Calculated properties

When ordered CaRh2In0.5Ga1.5 (space group P-4m2) is calculated with r2SCAN, the hyperbolic spectral bandwidth Δ(ħω) is 0.00 eV and the average interband contribution to Im(ε) in the 800–2500 nm range is 46. We ran r2SCAN on GdPdCd (space group P-62m) and found that its hyperbolic spectral bandwidth Δ(ħω) is 0.00 eV and its average interband contribution to Im(ε) in the 800–2500 nm range is 38. When Cu2AlGeS4 (space group I-42m) is calculated with r2SCAN, the hyperbolic spectral bandwidth Δ(ħω) is 0.47 eV and the average interband contribution to Im(ε) in the 800–2500 nm range is 2.1. We ran r2SCAN on Sc5GaGe2 (space group I4/mcm) and found that its hyperbolic spectral bandwidth Δ(ħω) is 0.00 eV and its average interband contribution to Im(ε) in the 800–2500 nm range is 33.